First-principles data

crystal	space group	system	functional	result
Ca3SnHf2O9	P4/mmm	at 1.5 GPa	TPSS	calculated lowest direct band-gap energy E_dir 3.797 eV
Fe3Pt2Pd	P4/mmm, No. 123	up-up-down spin configuration	hybrid DFT (HSE06)	calculated bandgap 0.00 eV